Within HSE06 ΔSCF on r2SCAN+rVV10 geometries, a C atom (bonded to 2 H and C, and to Ga of the surface) of intact adsorbed C2H4 on pristine GaN (10-10) facet (1.01 nm⁻² coverage) (remark: not checked against measurements) is found to have a C 1s XPS chemical shift referenced to the C atom bonded to C and 2 H in the free C2H4 molecule of -2.40 eV.
Rh(CH2CHCH2)3 adsorbed on Rh(211) precovered with 2.2 CH2CHCH2 per nm² (1.78 nm² cell) was studied in rev-vdW-DF2, where its minimum Rh(ads)-Rh(surf) bond distance equals 2.65 Å, its shortest adsorbate-to-substrate C–Rh bond distance equals 2.11 Å, its shortest adsorbate-to-substrate H–Rh bond distance equals 1.94 Å, its longest rhodium-carbon bond length in the adsorbate equals 2.15 Å and its max. C-C bond length (adsorbate) equals 1.47 Å.
the gas-phase abstraction ZrCl4 + GeH3 → ZrCl3 + GeH3Cl was studied in ωB97X-D3(BJ), where its reacting Zr-Cl bond length in reactant 1 equals 2.31 Å, its Mayer bond index for the Zr-Cl bond that reacts in the first reactant equals 1.12 and its q(Zr) (Hirshfeld, reactant 1) equals 0.63 e.
Within HSE06 on r2SCAN geometries, an O atom (bonded to 2 Ga and 2 Zn; 3.07 Å from the defect) at an O vacancy (charge 0; the missing O was bonded to 2 Ga and 1 Zn; nearest metals Zn at 1.3 Å, Ga at 1.6 Å, Ga at 2.8 Å, Ga at 3.2 Å and Ga at 3.5 Å) in gallium zinc oxide (amorphous, 2 Ga per 1 Zn) (remark: such values missed their lab check; a learned potential made the glass; includes a lasting rearrangement of the glass) is found to have a ¹⁷O QCC (C_Q) of -4.05 MHz.